compound & system & method & r(Cl–Si) of the bond to the substrate prior to the kick [Å] & Bader charge on the kicked Cl atom before the kick [e] \\
\hline
Si(100)-(2×1), with one OH and one H on each dimer, and every OH on the same side of the row, then modified (OH replaced by Cl: 2.5 per nm²) & recoil ejection of Cl from the surface, kick along the outward normal to the Cl atom, which has 1 Cl-Si bond to the surface and lies 0.16 Å below the highest atom, 1.18 nm² cell at 0 K & r2SCAN & 2.07 & -0.75 \\